| Crystal | Symmetry | Case | Functional | Remark | Result |
|---|---|---|---|---|---|
| A15 OsMo3 | Pm-3n, no. 223 | r²SCAN geometry | HSE06 + Boltzmann transport with a constant relaxation time | the same calculation in r2SCAN missed its lab check on Hall coefficients for a constant mean free path; the mean Hall coefficient's sign depends on the scattering that is assumed | 295 K ordinary Hall coeff. (low field, − for electrons, + for holes) 0.925 ×10⁻¹⁰ m³/C |
| Rh2Ta | Pnma, no. 62 | r²SCAN meta-GGA geometry, axes labelled c, a, b from longest to shortest | LAK + Boltzmann transport with a constant relaxation time | the same calculation in r2SCAN missed its lab check on Hall coefficients for a constant mean free path | low-field ordinary Hall constant at 295 K for a field applied along the a direction (positive if hole-like) 5.85 ×10⁻¹⁰ m³/C; ordinary low-field Hall coefficient RH for B ∥ b at 295 K (negative for electrons) 12.2 ×10⁻¹⁰ m³/C; low-field ordinary RH (295 K, H ∥ c) 21.7 ×10⁻¹⁰ m³/C; direction-averaged ordinary low-field Hall coefficient RH at 295 K (negative for electrons) 13.3 ×10⁻¹⁰ m³/C |
| luberoite (Pt5Se4) | - | r²SCAN meta-GGA geometry, axes labelled c, a, b from longest to shortest | HSE06 + Boltzmann transport with a constant relaxation time | the same calculation in r2SCAN missed its lab check on Hall coefficients for a constant mean free path | direction-averaged ordinary low-field Hall coefficient RH at 295 K (negative for electrons) 0.394 ×10⁻¹⁰ m³/C |
| Ru4LaB4 | P42/n, no. 86 | r²SCAN geometry | r²SCAN + Boltzmann transport with a constant mean free path | this method missed its lab check | low-field ordinary Hall constant at 295 K for a field applied along the a direction (positive if hole-like) 6.13 ×10⁻¹⁰ m³/C; low-field ordinary RH (295 K, H ∥ c) 2.15 ×10⁻¹⁰ m³/C; direction-averaged ordinary low-field Hall coefficient RH at 295 K (negative for electrons) 4.80 ×10⁻¹⁰ m³/C |
| Au3SrGe | P4/nmm, no. 129 | r²SCAN geometry | PBEsol + Boltzmann transport with a constant relaxation time | the same calculation in r2SCAN missed its lab check on Hall coefficients for a constant mean free path | low-field ordinary Hall constant at 295 K for a field applied along the a direction (positive if hole-like) -1.87 ×10⁻¹⁰ m³/C; low-field ordinary RH (295 K, H ∥ c) -2.32 ×10⁻¹⁰ m³/C; direction-averaged ordinary low-field Hall coefficient RH at 295 K (negative for electrons) -2.02 ×10⁻¹⁰ m³/C |
| La4B4Cl5 | C2/m, no. 12 | r2SCAN-relaxed structure, b < c < a | PBEsol + Boltzmann transport with a constant mean free path | the same calculation in r2SCAN missed its lab check; may not be converged; so anisotropic that a polycrystal's value can lie far from the mean; numerically unsure, as it hardly conducts in one direction | direction-averaged ordinary low-field Hall coefficient RH at 295 K (negative for electrons) 157 ×10⁻¹⁰ m³/C |
| CdPdLa | P-62m, no. 189 | r²SCAN geometry | HSE06 + Boltzmann transport with a constant relaxation time | the same calculation in r2SCAN missed its lab check on Hall coefficients for a constant mean free path | low-field ordinary Hall constant at 295 K for a field applied along the a direction (positive if hole-like) -2.99 ×10⁻¹⁰ m³/C; low-field ordinary RH (295 K, H ∥ c) -4.91 ×10⁻¹⁰ m³/C; direction-averaged ordinary low-field Hall coefficient RH at 295 K (negative for electrons) -3.63 ×10⁻¹⁰ m³/C |
| CaPdPb | P-62m | r2SCAN structure | r²SCAN + Boltzmann transport with a constant relaxation time | this method missed its lab check on Hall coefficients for a constant mean free path | low-field ordinary Hall constant at 295 K for a field applied along the a direction (positive if hole-like) 4.09 ×10⁻¹⁰ m³/C; low-field ordinary RH (295 K, H ∥ c) 11.8 ×10⁻¹⁰ m³/C; direction-averaged ordinary low-field Hall coefficient RH at 295 K (negative for electrons) 6.68 ×10⁻¹⁰ m³/C |
| GaYI | P-3m1, no. 164 | r²SCAN geometry | r²SCAN + Boltzmann transport with a constant mean free path | this method missed its lab check; without dispersion, so weakly bound layers or chains may lie too far apart; the bands' parts of the mean Hall coefficient nearly cancel, so unequal scattering could change even its sign; so anisotropic that a polycrystal's value can lie far from the mean | low-field ordinary Hall constant at 295 K for a field applied along the a direction (positive if hole-like) 60.1 ×10⁻¹⁰ m³/C; low-field ordinary RH (295 K, H ∥ c) -78.7 ×10⁻¹⁰ m³/C; direction-averaged ordinary low-field Hall coefficient RH at 295 K (negative for electrons) 13.8 ×10⁻¹⁰ m³/C |
| CdCaGe | P-62m, no. 189 | r²SCAN geometry | r²SCAN + Boltzmann transport with a constant mean free path | this method missed its lab check; its Fermi surface is small, so slight doping could change this greatly; a component's sign depends on the scattering that is assumed; the bands' parts of the mean Hall coefficient nearly cancel, so unequal scattering could change even its sign | low-field ordinary Hall constant at 295 K for a field applied along the a direction (positive if hole-like) 6.27 ×10⁻¹⁰ m³/C; low-field ordinary RH (295 K, H ∥ c) -195 ×10⁻¹⁰ m³/C; direction-averaged ordinary low-field Hall coefficient RH at 295 K (negative for electrons) -60.9 ×10⁻¹⁰ m³/C |
| gamma-Nb4N3 | - | r²SCAN geometry | r²SCAN + Boltzmann transport with a constant relaxation time | this method missed its lab check on Hall coefficients for a constant mean free path; a component's sign depends on the scattering that is assumed | low-field ordinary Hall constant at 295 K for a field applied along the a direction (positive if hole-like) 0.308 ×10⁻¹⁰ m³/C; low-field ordinary RH (295 K, H ∥ c) -0.690 ×10⁻¹⁰ m³/C; direction-averaged ordinary low-field Hall coefficient RH at 295 K (negative for electrons) -0.025 ×10⁻¹⁰ m³/C |
| cubic Laves phase Ni2Hf | - | r²SCAN geometry | LAK + Boltzmann transport with a constant relaxation time | the same calculation in r2SCAN missed its lab check on Hall coefficients for a constant mean free path; the mean Hall coefficient's sign depends on the scattering that is assumed | 295 K ordinary Hall coeff. (low field, − for electrons, + for holes) 7.45 ×10⁻¹⁰ m³/C |
| PtBaSb | P-6m2, no. 187 | r²SCAN geometry | r²SCAN with spin–orbit coupling + Boltzmann transport with a constant mean free path | the same calculation in r2SCAN missed its lab check; without dispersion, so weakly bound layers or chains may lie too far apart; so anisotropic that a polycrystal's value can lie far from the mean | low-field ordinary Hall constant at 295 K for a field applied along the a direction (positive if hole-like) 7.21 ×10⁻¹⁰ m³/C; low-field ordinary RH (295 K, H ∥ c) 5.35 ×10⁻¹⁰ m³/C; direction-averaged ordinary low-field Hall coefficient RH at 295 K (negative for electrons) 6.59 ×10⁻¹⁰ m³/C |
| L12 Pt3Lu | Pm-3m, no. 221 | - | PBEsol + Boltzmann transport with electron-phonon scattering | the same calculation in r2SCAN missed its lab check on Hall coefficients for a constant mean free path | 295 K ordinary Hall coeff. (low field, − for electrons, + for holes) 2.78 ×10⁻¹⁰ m³/C; Hall mobility limited by electron-phonon scattering at T = 295 K 20 cm²/Vs |
| OsHfSi | P-62m, no. 189 | r²SCAN geometry | r²SCAN with spin–orbit coupling + Boltzmann transport with a constant relaxation time | the same calculation in r2SCAN missed its lab check on Hall coefficients for a constant mean free path; a component's sign depends on the scattering that is assumed; so anisotropic that a polycrystal's value can lie far from the mean | low-field ordinary Hall constant at 295 K for a field applied along the a direction (positive if hole-like) -0.458 ×10⁻¹⁰ m³/C; low-field ordinary RH (295 K, H ∥ c) -14.9 ×10⁻¹⁰ m³/C; direction-averaged ordinary low-field Hall coefficient RH at 295 K (negative for electrons) -5.29 ×10⁻¹⁰ m³/C |
| SnNiLu | Pnma, no. 62 | r²SCAN meta-GGA geometry, axes labelled c, a, b from longest to shortest | HSE06 + Boltzmann transport with a constant mean free path | the same calculation in r2SCAN missed its lab check | low-field ordinary Hall constant at 295 K for a field applied along the a direction (positive if hole-like) 5.04 ×10⁻¹⁰ m³/C; ordinary low-field Hall coefficient RH for B ∥ b at 295 K (negative for electrons) -0.444 ×10⁻¹⁰ m³/C; low-field ordinary RH (295 K, H ∥ c) 1.27 ×10⁻¹⁰ m³/C; direction-averaged ordinary low-field Hall coefficient RH at 295 K (negative for electrons) 1.96 ×10⁻¹⁰ m³/C |